Formula, Space group, System, Functional, Remark, Result
Ir4In3Pb3, "P2/m, no. 10", -, PET-MAD-S 1.6 (machine-learned potential), -, isotropic shear modulus μ (Hill approximation) 36.59 GPa; aggregate Young's modulus Y (VRH) 98.56 GPa; ν (Hill average) 0.347; isotropic aggregate VP 3.345 km s⁻¹; vt (polycrystal) 1.619 km s⁻¹; Debye temperature from elastic constants 197.5 K
C8H7BrO2, P-1, -, r2SCAN+D3(BJ)-ATM, doubtful, electron effective mass m* 6.33 m₀
dimanganese nitride (Mn2N), "P-31m, no. 162", -, OFR2, -, heat of formation -0.4 eV/atom
CdCr2VO6, "R3, no. 146", "R3 site ordering, fraction of unlike pairs = 12%", r2SCAN+rVV10, doubtful: it includes the strain energy of another functional's geometry, heat of formation -2.2 eV/atom
HfV, Pm-3m, spins parallel, DFT (PBEsol), -, unit cell dimension a 3.261 angstrom; volumetric mass density 10.99 g cm⁻³; mean nearest-neighbour (NN) spacing 2.824 angstrom
PbAg2GeO4, "I222, no. 23", pressurized to 12 GPa, DFT (r2SCAN), -, electron effective mass m* 0.70 m₀
SnInSbTe4, -, 2D form, HSEsol, doubtful, E_vac − E_CBM 4.9 eV
Ca4Ir2Ni2AlGa, "C2, no. 5", -, MACE-MPA-0 (machine-learned potential), -, min. optical phonon freq. at Γ (imag. as negative) 62.14 cm-1
ScSbGa2O6, "R3, no. 146", -, DFT (r2SCAN), -, electron effective mass m* 0.90 m₀
MoAu3Te4, P-43m, -, mBEEF, -, heat of formation -0.2 eV/atom
LaAlTiO5, "C2/c, no. 15", biaxially strained by +1.5% in the (001) plane, DFT (r2SCAN), -, strain energy 4.209 meV per atom; avg. in-plane stress (+ = tension) 3.807 GPa
Ca2BiI, "R-3m, no. 166", -, GW (G₀W₀@HSE06), -, computed Eg 2.0 eV
Ba3Ga2O6, "I4/mmm, no. 139", pressurized to 5 GPa, DFT (r2SCAN), -, ΔV/V -4.056 %
Ni5AgSe, P4/mmm, on the lattice of Pd5AgSe, optB88-vdW, -, computed Eg 0.0 eV
CsNiRhCl6, "P-31m, no. 162", sheared by +1.5% between the [11-20] and [1-100] axes, DFT (PBEsol), -, mean nearest-neighbour (NN) spacing 2.430 angstrom; shortest bond length from Ni to its first coordination sphere 2.320 angstrom; largest Ni–ligand distance in the first coordination shell 2.344 angstrom
TiWCo2Si4, "P2/m, no. 10", -, mBEEF, doubtful: it includes the strain energy of another functional's geometry, heat of formation -0.3 eV/atom